DFT results

RPBE//rev-vdW-DF2 run on reaction MoI4(g) → Mo(s) + 4 I(g) (remark: this method missed its lab check, putting depositions too far uphill) finished: ΔE_elec of reaction = 5.27 eV, free energy of reaction, ΔG_r, at 200 °C and a partial pressure of 1 bar for each gas = 3.92 eV, free energy of reaction, ΔG_r, at 300 °C and a partial pressure of 1 bar for each gas = 3.63 eV, free energy of reaction, ΔG_r, at 400 °C and a partial pressure of 1 bar for each gas = 3.35 eV
rev-vdW-DF2 run on the reaction Ru(EtCp)2(g) + CH3OH(g) → Ru(s) + 2 EtCpH(g) + HCHO(g), EtCpH: 1-ethylcyclopentadiene (remark: this method missed its lab check, putting depositions too far uphill) finished: ΔE_elec of reaction = 1.26 eV, free energy of reaction, ΔG_r, at 200 °C and a partial pressure of 1 bar for each gas = 0.17 eV, free energy of reaction, ΔG_r, at 300 °C and a partial pressure of 1 bar for each gas = -0.03 eV, free energy of reaction, ΔG_r, at 400 °C and a partial pressure of 1 bar for each gas = -0.22 eV
r2SCAN+rVV10//rev-vdW-DF2 run on the reaction Rh(CH2CHCHCH2)Cp(g) + 19 O3(g) → Rh(s) + 9 CO2(g) + 9/2 H2(g) + 19 O2(g) + H2O(g) (remark: this method missed its lab check, putting depositions too far uphill) finished: ΔE_elec of reaction = -72.69 eV, free energy of reaction, ΔG_r, at 200 °C and a partial pressure of 1 bar for each gas = -81.89 eV, free energy of reaction, ΔG_r, at 300 °C and a partial pressure of 1 bar for each gas = -83.73 eV, free energy of reaction, ΔG_r, at 400 °C and a partial pressure of 1 bar for each gas = -85.54 eV
rev-vdW-DF2 run on reaction 1/2 [IrCl3]2(g) + 1/2 SiH3CH3(g) → Ir(s) + 1/2 SiCl3CH3(g) + 3/2 HCl(g) (remark: this method missed its lab check, putting depositions too far uphill) finished: ΔE_elec of reaction = -3.22 eV, free energy of reaction, ΔG_r, at 200 °C and a partial pressure of 1 bar for each gas = -3.81 eV, free energy of reaction, ΔG_r, at 300 °C and a partial pressure of 1 bar for each gas = -3.93 eV, free energy of reaction, ΔG_r, at 400 °C and a partial pressure of 1 bar for each gas = -4.04 eV